Calculated properties

A Cd dopant on a Zn site in Hf4 N3 Zn1 in P6_3/mmc, hexagonal (1/6 substitution) was studied in BEEF-vdW (remark: doubtful: it includes the strain energy of another functional's geometry), where its substitutional energy equals 0.34 eV.